Calculated properties

- monoclinic Cs4P2O7 [C2/m, No. 12]: G₀W₀@r²SCAN, before the exciton one-shot GW bandgap before subtracting the exciton binding energy 7.70 eV
- CaAlTaO5 [C2/c]: GGA-PBE E_f -3.04 eV atom⁻¹
- monoclinic FeSbF8 [C2/m, No. 12]: r²SCAN volume 13.5 Å3/atom
- Hf6NiSb2 [P-62m]: r²SCAN bulk modulus K 133 GPa
- rocksalt ZrN [Fm-3m, No. 225]: r²SCAN spin polarization of the current (negative for minority spin) 0.0 %
- Eu4N2HBr [R-3m]: r²SCAN (remark: the magnetic order is undecided) maximum local moment m_max 6.65 Bohr magnetons, spontaneous magnetization 2.06 T, spin polarization ratio at the Fermi energy (absolute value) 100 %, energy change from FM to the most stable non-FM ordering 1 meV per magnetic atom
- trigonal Li2SiF6 [P-31m, No. 162]: DD-r²SCANH calculated bandgap 15.81 eV
- monoclinic Sr3H2Br4 [P2_1/m, No. 11]: GGA-PBE volume 26.6 Å3/atom
- LiVN2 [P4/nmm]: the RPA on formation and cohesion (on PBEsol's orbitals) E_f (RPA) -0.77 eV atom⁻¹, atomisation energy per atom within the random phase approximation (RPA) 4.81 eV atom⁻¹
- cubic CeNH [F-43m, No. 216]: r²SCAN calculated bandgap 1.76 eV
- tetragonal CdMn4O5 [I-4, No. 82]: PBE+U maximum local moment m_max 4.06 Bohr magnetons, spontaneous magnetization 0.00 T, energy change from FM to the most stable non-FM ordering -92 meV per magnetic atom
- orthorhombic CrNiSi [Imma, No. 74]: r²SCAN E_f -0.41 eV atom⁻¹
- trigonal EuGaGe [P-3m1, No. 164]: r²SCAN maximum local moment m_max 6.80 Bohr magnetons, spontaneous magnetization 0.00 T, spin polarization ratio at the Fermi energy (absolute value) 0.0 %, energy change from FM to the most stable non-FM ordering -12 meV per magnetic atom
- orthorhombic BNI [Aem2, No. 39]: r²SCAN+rVV10 volume 20.1 Å3/atom
- La2Bi [I4/mmm]: r²SCAN+rVV10 maximum local moment m_max 0.25 Bohr magnetons, spontaneous magnetization 0.11 T, spin polarization ratio at the Fermi energy (absolute value) 15 %, energy change from FM to the most stable non-FM ordering 5 meV per magnetic atom
- orthorhombic RbAgBi2Se4 [Cmc2_1, No. 36]: HSE calculated bandgap 1.19 eV